formula & symmetry & system & functional & calculated energy band gap [eV] \\
\hline
BeZnSTe & Cm & -0.8% biaxial strain in the (001) plane & SCAN & 1.91 \\